Computed values

| formula | space group | system | method | remark | result |
|---|---|---|---|---|---|
| GePtSiTi | Pmn2_1 | (1 0 0) facet, 3.6 Å thick | PBEsol | doubtful: the gap is so narrow that the bands may be crossed or inverted | calculated minimum vertical band gap 0.102 eV |
| xenotime-type LuO4P | - | (1 1 0) facet, 4.8 Å thick | PBE+D3 | - | IP 7.30 eV |
| AuCd2CuPb2 | F222 | (1 1 0) facet, 7.1 Å thick | revPBE+D3(BJ) | doubtful: it includes the strain energy of another functional's geometry | specific surface energy 1.08 J/m2 |
| rutile VO2 | P42/mnm | Ta substituting for V, under +1.6% of biaxial strain in the (001) plane, 1 in 8 | PBEsol | - | lattice parameter a 4.612 Å; cell length c 2.839 Å; average nearest-neighbor distance at the 6-coordinate dopant site 1.984 Å; relative change in volume per atom 2.275 % |
| Ru3Pt | Pm-3m | neutral Pt-on-Ru antisite, 32-atom cell, Pt-rich | PET-OMAD-S (machine-learned potential) | - | formation enthalpy -0.03 eV |
| Ba2GeSi3 | Imm2 | - | PBEsol | - | density of states within about 0.2 eV of the Fermi energy 0.316 states/eV per atom |
| B20 GeMn | - | - | LDA | - | volume per atom 12.1 A^3/atom |
| MoPt2-type Ni2V | - | (0 0 1) facet, 18.8 Å thick | r²SCAN | doubtful: it includes the strain energy of another functional's geometry | specific surface energy 2.97 J/m2 |